Q: What does DFT (LDA) give for polar orthorhombic (Pca21) ZrO2 with Nb on 6.25% of the cation sites and N on 3.12% of the anion sites (stress-free, one quasi-random Zr30Nb2O62N2 cell, lowest unconstrained path found for polarization reversal in 32 formula units) (remark: not checked against measurements; its saddle is one of uniform reversal)?
A: The activation barrier for ferroelectric switching is 33.8 meV per formula unit.

Task: estimate the DFT (LDA) result for vacancy-compensated Be-doped Pca2₁ HfO2, Be on 3.12% of cation sites and vacancies on 1.56% of O sites ((001) thin film, in-plane biaxial strain +2%, one Hf31BeO63 quasirandom supercell, homogeneous ferroelectric switching along the Pbcm path in which O²⁻ penetrates the cation planes) (remark: not checked against measurements).
Answer: activation barrier for ferroelectric switching 155.0 meV per formula unit, ΔE between final and initial polarization states, E_final − E_initial, with dopants kept on their original sites 15.8 meV per formula unit and Ps = ΔP/2 along the c axis 70.7 μC/cm2

Q: What does DFT-PBEsol give for wurtzite GaN with Mg on 16.7% of the cation sites and Hf on 16.7% of the cation sites ((0001) film at 0% biaxial strain, one quasi-random Ga32Mg8Hf8N48 cell, uniform polarization reversal through the layered hexagonal structure) (remark: not checked against measurements)?
A: The activation barrier for ferroelectric switching is 325.7 meV per formula unit, the ΔE between final and initial polarization states, E_final − E_initial, with dopants kept on their original sites is -1.2 meV per formula unit and the Ps = ΔP/2 along the c axis is 120.5 μC/cm2.

Task: estimate the r²SCAN+rVV10 result for wurtzite GaN with Mg on 8.33% of the cation sites and Ti on 8.33% of the cation sites ((0001) film at -2% biaxial strain, one quasi-random Ga40Mg4Ti4N48 cell, uniform polarization reversal through the layered hexagonal structure) (remark: not checked against measurements).
Answer: activation barrier for ferroelectric switching 574.2 meV per formula unit, ΔE between final and initial polarization states, E_final − E_initial, with dopants kept on their original sites 3.3 meV per formula unit and Ps = ΔP/2 along the c axis 139.5 μC/cm2

Task: estimate the DFT-r2SCAN result for vacancy-compensated Ba-doped Pca2₁ Hf0.5Zr0.5O2, Ba on 3.12% of cation sites and vacancies on 1.56% of O sites ((001) thin film, -2% epitaxial strain, one Zr16Hf15BaO63 SQS supercell, lowest unconstrained path found for ferroelectric switching of 32 f.u.) (remark: not checked against measurements).
Answer: activation barrier for ferroelectric switching 29.7 meV per formula unit

Q: What does DFT-PBEsol give for vacancy-compensated La-doped Pca2₁ HfO2, La on 6.25% of cation sites and vacancies on 1.56% of O sites ((001) thin film, in-plane biaxial strain -2%, one Hf30La2O63 quasirandom supercell, homogeneous ferroelectric switching along the Pbcm path in which O²⁻ penetrates the cation planes) (remark: not checked against measurements)?
A: The activation barrier for ferroelectric switching is 144.8 meV per formula unit, the ΔE between final and initial polarization states, E_final − E_initial, with dopants kept on their original sites is 4.6 meV per formula unit and the Ps = ΔP/2 along the c axis is 65.7 μC/cm2.

Q: What does HSE06 on r²SCAN+rVV10 geometries give for polar orthorhombic (Pca21) Hf0.5Zr0.5O2 with La on 12.5% of the cation sites and W on 6.25% of the cation sites (zero external stress, single Hf13Zr13La4W2O64 SQS cell, concerted ferroelectric switching by O migration across the cation layers via Pbcm) (remark: not checked against measurements)?
A: The activation barrier for ferroelectric switching is 182.6 meV per formula unit.

Q: What does DFT (LDA) give for polar orthorhombic (Pca21) Hf0.5Zr0.5O2 with La on 6.25% of the cation sites and W on 3.12% of the cation sites (zero external stress, single Zr15Hf14La2WO64 SQS cell, lowest-lying free (unconstrained) switching path found, 32-f.u. cell) (remark: not checked against measurements)?
A: The activation barrier for ferroelectric switching is 24.5 meV per formula unit.

Task: estimate the DFT-PBEsol result for wurtzite AlN with Mg on 18.8% of the cation sites and compensating vacancies on 6.25% of the N sites (stress-free, one quasi-random Al39Mg9N45 cell, lowest unconstrained path found for polarization reversal in 48 formula units) (remark: not checked against measurements).
Answer: activation barrier for ferroelectric switching 68.4 meV per formula unit

Q: What does DFT (LDA) give for vacancy-compensated Y-doped Pca2₁ HfO2, Y on 12.5% of cation sites and vacancies on 3.12% of O sites ((001) thin film, in-plane biaxial strain 0%, one Hf28Y4O62 quasirandom supercell, homogeneous ferroelectric switching along the Pbcm path in which O²⁻ penetrates the cation planes) (remark: not checked against measurements)?
A: The activation barrier for ferroelectric switching is 179.7 meV per formula unit, the ΔE between final and initial polarization states, E_final − E_initial, with dopants kept on their original sites is 20.5 meV per formula unit and the Ps = ΔP/2 along the c axis is 70.7 μC/cm2.

Task: estimate the DFT (LDA) result for vacancy-compensated Sr-doped Pca2₁ Hf0.5Zr0.5O2, Sr on 3.12% of cation sites and vacancies on 1.56% of O sites (uniform switching through the tetragonal structure, (111) film, ε_biax = -1%, one quasirandom Zr16Hf15SrO63 cell) (remark: not checked against measurements).
Answer: activation barrier for ferroelectric switching 55.9 meV per formula unit, ΔE between final and initial polarization states, E_final − E_initial, with dopants kept on their original sites 33.7 meV per formula unit and Ps = ΔP/2 along the c axis 53.0 μC/cm2

Q: What does DFT-PBEsol give for polar orthorhombic (Pca21) ZrO2 with La on 6.25% of the cation sites and Ta on 6.25% of the cation sites (uniform switching through the tetragonal structure, (001) film, ε_biax = -2%, one quasirandom Zr28La2Ta2O64 cell) (remark: not checked against measurements)?
A: The activation barrier for ferroelectric switching is 26.3 meV per formula unit, the ΔE between final and initial polarization states, E_final − E_initial, with dopants kept on their original sites is -6.9 meV per formula unit and the Ps = ΔP/2 along the c axis is 57.1 μC/cm2.

Q: What does HSE06 on r²SCAN+rVV10 geometries give for polar orthorhombic (Pca21) ZrO2 with Sr on 6.25% of the cation sites and Nb on 12.5% of the cation sites (zero external stress, single Zr26Nb4Sr2O64 SQS cell, concerted ferroelectric switching by O migration across the cation layers via Pbcm) (remark: not checked against measurements)?
A: The activation barrier for ferroelectric switching is 143.0 meV per formula unit.

Task: estimate the DFT-PBEsol result for polar orthorhombic (Pca21) Hf0.5Zr0.5O2 with Ce on 12.5% of the cation sites ((001) film at 0% biaxial strain, one quasi-random Hf14Zr14Ce4O64 cell, uniform polarization reversal with oxygen crossing the cation planes, through Pbcm) (remark: not checked against measurements).
Answer: activation barrier for ferroelectric switching 151.5 meV per formula unit, ΔE between final and initial polarization states, E_final − E_initial, with dopants kept on their original sites 0.1 meV per formula unit and Ps = ΔP/2 along the c axis 71.4 μC/cm2

Task: estimate the DFT-PBEsol result for vacancy-compensated Ba-doped Pca2₁ ZrO2, Ba on 6.25% of cation sites and vacancies on 3.12% of O sites ((001) thin film, in-plane biaxial strain +2%, one Zr30Ba2O62 quasirandom supercell, homogeneous ferroelectric switching along the Pbcm path in which O²⁻ penetrates the cation planes) (remark: not checked against measurements).
Answer: activation barrier for ferroelectric switching 122.5 meV per formula unit, ΔE between final and initial polarization states, E_final − E_initial, with dopants kept on their original sites 0.1 meV per formula unit and Ps = ΔP/2 along the c axis 64.9 μC/cm2

Task: estimate the HSE06 on r²SCAN+rVV10 geometries result for vacancy-compensated Ho-doped Pca2₁ Hf0.5Zr0.5O2, Ho on 6.25% of cation sites and vacancies on 1.56% of O sites (zero external stress, single Hf15Zr15Ho2O63 SQS cell, concerted ferroelectric switching by O migration across the cation layers via Pbcm) (remark: not checked against measurements).
Answer: activation barrier for ferroelectric switching 176.1 meV per formula unit

Task: estimate the DFT-r2SCAN result for polar orthorhombic (Pca21) Hf0.5Zr0.5O2 with Ca on 6.25% of the cation sites and compensating vacancies on 3.12% of the O sites ((111) film at 0% biaxial strain, one quasi-random Hf15Zr15Ca2O62 cell, lowest unconstrained path found for polarization reversal in 32 formula units) (remark: not checked against measurements).
Answer: activation barrier for ferroelectric switching 33.1 meV per formula unit

Q: What does DFT (LDA) give for wurtzite-structure Al0.75Sc0.25N containing 4.17 at.% zinc and 4.17 at.% zirconium relative to total cations (no applied stress, one quasirandom Al32Sc12Zr2Zn2N48 supercell, single-domain homogeneous reversal by way of the h-BN-type structure) (remark: not checked against measurements)?
A: The activation barrier for ferroelectric switching is 64.9 meV per formula unit, the ΔE between final and initial polarization states, E_final − E_initial, with dopants kept on their original sites is 9.7 meV per formula unit and the Ps = ΔP/2 along the c axis is 111.8 μC/cm2.

Q: What does DFT-PBEsol give for wurtzite-structure AlN containing 8.33 at.% beryllium and 8.33 at.% zirconium relative to total cations (zero external stress, single Al40Be4Zr4N48 SQS cell, lowest-lying free (unconstrained) switching path found, 48-f.u. cell) (remark: not checked against measurements)?
A: The activation barrier for ferroelectric switching is 72.7 meV per formula unit.

Q: What does HSE06 on r²SCAN+rVV10 geometries give for Se-substituted polar orthorhombic HfO2 (Pca2_1) with Se on 3.12% of the anion sites (shift-across path via Pbcm (O crosses the cation planes), homogeneous reversal, Hf32O62Se2 cell, zero stress) (remark: not checked against measurements)?
A: The activation barrier for ferroelectric switching is 125.6 meV per formula unit.

Task: estimate the DFT-PBEsol result for wurtzite-structure AlN containing 16.7 at.% zinc and 16.7 at.% titanium relative to total cations (film orientation (0001), biaxial strain -3%, one Al32Zn8Ti8N48 SQS, switching path: uniform, via layered hexagonal) (remark: not checked against measurements).
Answer: activation barrier for ferroelectric switching 527.4 meV per formula unit, ΔE between final and initial polarization states, E_final − E_initial, with dopants kept on their original sites -1.9 meV per formula unit and Ps = ΔP/2 along the c axis 143.5 μC/cm2

Q: What does HSE06 on r²SCAN+rVV10 geometries give for vacancy-compensated Zn-doped Pca2₁ Hf0.5Zr0.5O2, Zn on 3.12% of cation sites and vacancies on 1.56% of O sites ((111) thin film, +2% epitaxial strain, one Zr16Hf15ZnO63 SQS supercell, lowest unconstrained path found for ferroelectric switching of 32 f.u.) (remark: not checked against measurements)?
A: The activation barrier for ferroelectric switching is 23.9 meV per formula unit.

Q: What does r²SCAN+rVV10 give for wurtzite AlN with Li on 12.5% of the cation sites and Si on 25% of the cation sites (stress-free, one quasi-random Al30Si12Li6N48 cell, uniform polarization reversal through the layered hexagonal structure) (remark: not checked against measurements)?
A: The activation barrier for ferroelectric switching is 229.8 meV per formula unit, the ΔE between final and initial polarization states, E_final − E_initial, with dopants kept on their original sites is 0.0 meV per formula unit and the Ps = ΔP/2 along the c axis is 139.8 μC/cm2.

Task: estimate the HSE06 on r²SCAN+rVV10 geometries result for wurtzite-structure AlN containing 4.17 at.% beryllium and 4.17 at.% tin relative to total cations (zero external stress, single Al44Be2Sn2N48 SQS cell, lowest-lying free (unconstrained) switching path found, 48-f.u. cell) (remark: not checked against measurements).
Answer: activation barrier for ferroelectric switching 87.6 meV per formula unit

Q: What does r²SCAN+rVV10 give for vacancy-compensated Sc-doped Pca2₁ Hf0.25Zr0.75O2, Sc on 12.5% of cation sites and vacancies on 3.12% of O sites (zero external stress, single Zr21Hf7Sc4O62 SQS cell, lowest-lying free (unconstrained) switching path found, 32-f.u. cell) (remark: not checked against measurements; its saddle is one of uniform reversal)?
A: The activation barrier for ferroelectric switching is 12.8 meV per formula unit.

Task: estimate the DFT (LDA) result for polar o-phase (Pca21) ZrO2 containing uncompensated O vacancies at a site concentration of 1.56% ((001)-oriented film under -2% in-plane biaxial strain, Zr32O63 cell, homogeneous switching through the tetragonal structure) (remark: not checked against measurements).
Answer: activation barrier for ferroelectric switching 36.8 meV per formula unit, ΔE between final and initial polarization states, E_final − E_initial, with dopants kept on their original sites 0.2 meV per formula unit and Ps = ΔP/2 along the c axis 62.7 μC/cm2

Task: estimate the HSE06 on r²SCAN+rVV10 geometries result for polar orthorhombic (Pca21) HfO2 with Ce on 12.5% of the cation sites (uniform switching through the tetragonal structure, (111) film, ε_biax = 0%, one quasirandom Hf28Ce4O64 cell) (remark: not checked against measurements).
Answer: activation barrier for ferroelectric switching 57.9 meV per formula unit

Q: What does DFT-PBEsol give for polar orthorhombic (Pca21) Hf0.5Zr0.5O2 with Y on 6.25% of the cation sites and Ta on 6.25% of the cation sites (uniform switching through the tetragonal structure, (001) film, ε_biax = 0%, one quasirandom Hf14Zr14Y2Ta2O64 cell) (remark: not checked against measurements)?
A: The activation barrier for ferroelectric switching is 53.7 meV per formula unit, the ΔE between final and initial polarization states, E_final − E_initial, with dopants kept on their original sites is -4.0 meV per formula unit and the Ps = ΔP/2 along the c axis is 53.5 μC/cm2.

Q: What does DFT (LDA) give for polar o-ZrO2 co-doped with cation-site Al (6.25%) and anion-site H (3.12%) (stress-free, one Zr30Al2O62H2 SQS, homogeneous ferroelectric reversal along the tetragonal-mediated path) (remark: not checked against measurements)?
A: The activation barrier for ferroelectric switching is 45.1 meV per formula unit, the ΔE between final and initial polarization states, E_final − E_initial, with dopants kept on their original sites is 34.4 meV per formula unit and the Ps = ΔP/2 along the c axis is 51.9 μC/cm2.

Q: What does r²SCAN+rVV10 give for wurtzite-structure AlN containing 16.7 at.% magnesium and 16.7 at.% zirconium relative to total cations (film orientation (0001), biaxial strain -1%, one Al32Mg8Zr8N48 SQS, switching path: uniform, via layered hexagonal) (remark: not checked against measurements)?
A: The activation barrier for ferroelectric switching is 322.5 meV per formula unit, the ΔE between final and initial polarization states, E_final − E_initial, with dopants kept on their original sites is -5.9 meV per formula unit and the Ps = ΔP/2 along the c axis is 121.0 μC/cm2.

Q: What does DFT-r2SCAN give for polar orthorhombic (Pca21) ZrO2 with Sc on 12.5% of the cation sites and W on 6.25% of the cation sites (stress-free, one quasi-random Zr26Sc4W2O64 cell, uniform polarization reversal with oxygen crossing the cation planes, through Pbcm) (remark: not checked against measurements)?
A: The activation barrier for ferroelectric switching is 157.0 meV per formula unit, the ΔE between final and initial polarization states, E_final − E_initial, with dopants kept on their original sites is 0.1 meV per formula unit and the Ps = ΔP/2 along the c axis is 72.5 μC/cm2.

Task: estimate the r²SCAN+rVV10 result for vacancy-compensated Zn-doped Pca2₁ ZrO2, Zn on 3.12% of cation sites and vacancies on 1.56% of O sites ((111) thin film, in-plane biaxial strain +2%, one Zr31ZnO63 quasirandom supercell, homogeneous ferroelectric switching along the Pbcm path in which O²⁻ penetrates the cation planes) (remark: not checked against measurements).
Answer: activation barrier for ferroelectric switching 139.2 meV per formula unit, ΔE between final and initial polarization states, E_final − E_initial, with dopants kept on their original sites -1.7 meV per formula unit, Ps = ΔP/2 along the c axis 70.3 μC/cm2 and out-of-plane spontaneous polarisation 40.0 μC/cm2